DFT results

## alpha-Al2O3 [R-3c], C on Al's site next to a vacancy of O, charge 0, spin 1/2, about C1 symmetry, nucleus: Al with 5 O at 1.85 to 2.00 Å and 1 C at 2.23 Å, 2.23 Å from the atom with the most spin
PBEsol on HSE06 geometries results
remark: this charge is never the stable one; the isotropic part lacks core polarization
²⁷Al isotropic hyperfine coupling constant: 87.9 MHz
axial hyperfine coupling constant b of ²⁷Al with A∥ = a + 2b: 7.31 MHz

## wurtzite AlN [P63mc], Si on N's site, charge +1, spin 1, about Cs symmetry, nucleus: Al with 4 N at 1.86 to 1.93 Å, 4.7 Å from the atom with the most spin, mean of 2 alike
PBEsol on HSE06 geometries results
remark: the isotropic part lacks core polarization
²⁷Al isotropic hyperfine coupling constant: 6.67 MHz
axial hyperfine coupling constant b of ²⁷Al with A∥ = a + 2b: 1.07 MHz